Simulation summary

crystal, space group, system, theory, computed bandgap [eV], lab value
tetragonal Au1 Mo1 V2, No. 123, "(110) surface plane, 6.6 Å film", HSE06 hybrid DFT, 0.00, -
LaY4Se5, R-3m, "(11-20) surface, 8.1 Å film", HSE06 hybrid DFT, 0.00, -
triclinic Cs1 Hg1, No. 2, -, r2SCAN meta-GGA, 0.00, -
triclinic Co1 Ni1 Pt2, No. 2, -, HISS, 0.00, -
trigonal Ce1 H2 O6 P2, No. 164, "isolated sheet, 2 layers", HISS, 4.05, -
cubic Mo3 Ta1, No. 225, -, r2SCAN+SOC, 0.00, -
tetragonal ordered Zn₀.₅Cd₀.₂₅Hg₀.₂₅Se, No. 121, -, HSE06 hybrid DFT, 1.33, -
monoclinic Ag1 In2 Mn1 S3 Se1, No. 8, -, PBEsol+DMFT, 0.00, -
cubic platinum disulfide (PtS₂), No. 227, "(001) surface plane, 7.5 Å film", HSE06 hybrid DFT, 0.59, bulk PtS2 (P-3m1): band gap 0.95 eV (layer-type structure)
rhombohedral Hf1 N2 Y1, No. 166, "(112̄0) surface plane, 8.2 Å film", optB88-vdW, 0.00, -
hexagonal Cd2 Th1, No. 191, -, HISS, 0.00, -
rhombohedral Cr3 N2, No. 167, "(0001) surface plane, 7.1 Å film", DFT (PBEsol), 0.00, -